monoclinic zirconium dioxide (#14), Cl_O–Ta_Zr center, charge -1, spin 1/2, on the O site with 3 Zr at a mean 2.09 Å, about C1 symmetry, nucleus: Zr with 6 O at 2.03 to 2.26 Å and 1 Cl at 2.60 Å, 3.64 Å from the atom with the most spin by HSE06 (remark: not checked against measurements; this charge is never the stable one; the sign means little, as η is near 1) -> quadrupolar coupling constant of ⁹¹Zr 35.9 MHz, η_EFG 0.93